We ran DFT (r2SCAN) on TaNbTi in Imma, no. 74 (constrained to the TaNbMn lattice) (remark: without LO-TO splitting) and found that its maximum zone-center phonon frequency (no LO-TO splitting) is 411 cm-1.
We ran hybrid DFT (HSE06) on orthorhombic PtSi in Pnma (+3% biaxial strain in the (100) plane, other dimensions held) (remark: without LO-TO splitting) and found that its maximum zone-center phonon frequency (no LO-TO splitting) is 391 cm-1.
We ran DFT-PBEsol on In2AlNAs2 in P3m1, no. 156 (remark: without LO-TO splitting) and found that its maximum zone-center phonon frequency (no LO-TO splitting) is 670 cm-1.
When CoIr7 in Fm-3m, no. 225 is calculated with DFT (r2SCAN) (remark: without LO-TO splitting), the maximum zone-center phonon frequency (no LO-TO splitting) is 208 cm-1.
We ran DFT-PBEsol on YNbP2 in R-3m (remark: without LO-TO splitting) and found that its maximum zone-center phonon frequency (no LO-TO splitting) is 355 cm-1.
We ran DFT (r2SCAN) on SrAcGaO4 in I4mm, no. 107 (remark: without LO-TO splitting) and found that its maximum zone-center phonon frequency (no LO-TO splitting) is 616 cm-1.
We ran MACE-MPA-0 (machine-learned potential) on MoNiAl2 in Fm-3m (+3% biaxial strain in the (001) plane) (remark: without LO-TO splitting) and found that its maximum zone-center phonon frequency (no LO-TO splitting) is 320 cm-1.
We ran DFT-PBEsol on Sr2Zn2BiSbF2 in P4mm (remark: without LO-TO splitting) and found that its maximum zone-center phonon frequency (no LO-TO splitting) is 253 cm-1.